Calculated properties

DFT-PBEsol predicts that Rb2MoO4 (C2/m) (remark: doubtful) has a conduction-band effective mass of 1.90 m₀.
DFT-PBE predicts that ordered Ga0.75Al0.25As (Pm) has a conduction-band effective mass of 0.04 m₀.
rev-vdW-DF2 gives InGaS3 (C2/m) (-0.5% equibiaxial strain in (001)) a conduction-band effective mass of 0.12 m₀.
mBJ predicts that GeHfO4 (Cmmm) has a conduction-band effective mass of 0.43 m₀.
rev-vdW-DF2 predicts that SnPbSSe (Pm) (-2.25% uniaxial strain parallel to [010]) has a conduction-band effective mass of 0.17 m₀.
DFT-PBE gives ordered Si0.5Sn0.5 (F-43m) (+2% [111] uniaxial strain, lateral dimensions fixed) (remark: doubtful: the gap is so narrow that the bands may be inverted) a conduction-band effective mass of 0.02 m₀.
DFT-PBEsol gives Ba2SrTi3O9 (Amm2) a conduction-band effective mass of 0.63 m₀.
rev-vdW-DF2 predicts that 2H-MoTe2 (+1.5% equibiaxial strain in (0001)) has a conduction-band effective mass of 0.53 m₀.
WC predicts that ordered Zr1.5Hf1.5N4 (R-3m) has a conduction-band effective mass of 0.24 m₀.
DFT-PBEsol gives GeSi3O8 (P2/m) (+3% biaxial strain in the (001) plane) a conduction-band effective mass of 0.40 m₀.
DFT-PBE gives Pb2AlTaO6 (P4/mmm) (remark: doubtful) a conduction-band effective mass of 0.42 m₀.
As measured, unstrained SiC (α, P63mc) has an electron mass of 0.62 m_e (weighted average over directions). DFT-PBEsol predicts that wurtzite SiC (under +1.5% shear between [1-100] and [0001]) has a conduction-band effective mass of 0.35 m₀.
PBEsol+U predicts that CaSnTi2O6 (P4/mmm) (remark: doubtful) has a conduction-band effective mass of 0.65 m₀.
SCAN gives GeSiO4 (I41md) a conduction-band effective mass of 0.33 m₀.
revTPSS gives Tl2CdSe2O6 (R-3m) (remark: doubtful) a conduction-band effective mass of 0.75 m₀.
DFT-PBEsol predicts that In2AlGaO6 (Cm) (+0.75% biaxial strain in the (001) plane) has a conduction-band effective mass of 0.24 m₀.
DFT-PBE predicts that GaAl2F9 (P-3m1) has a conduction-band effective mass of 0.57 m₀.
TPSS gives HfWO5 (Pmm2) (+2% equibiaxial strain in (001)) a conduction-band effective mass of 0.79 m₀.
DFT-PBE gives TaNbO5 (I4mm) (pressure: 4 GPa) a conduction-band effective mass of 0.40 m₀.
DFT-r2SCAN predicts that PbSrTi2O6 (P4/mmm) (pressure: 20 GPa) (remark: doubtful) has a conduction-band effective mass of 0.61 m₀.
DFT-PBE predicts that sinoite (Si2N2O) (+1.2% equibiaxial strain in (010)) has a conduction-band effective mass of 0.46 m₀.
DFT-PBE gives GeSiN2O (Cc) (+1.5% biaxial strain in the (100) plane, other dimensions held) a conduction-band effective mass of 0.41 m₀.
optB88-vdW predicts that CaFCl (P4/nmm) (+1.5% biaxial strain in the (001) plane, other dimensions held) has a conduction-band effective mass of 0.81 m₀.
DFT-PBEsol predicts that Na3LiI4 (P-43m) has a conduction-band effective mass of 0.35 m₀.